We ran r²SCAN on Cu2OSe (space group Cc, no. 9) (remark: doubtful: a missing or small moment may come from starting with too little spin, or none) and found that its calculated band-gap energy is 0.0 eV.